Simulation summary

hexagonal Pt3Tl2 (P63/mmc, #194) was studied in DFT-r2SCAN, where its net magnetic moment equals 0.00 μB/atom.

Within rev-vdW-DF2, monoclinic AgAuBr4 (P21/c, #14) is found to have a volume of 27.5 Å³/atom.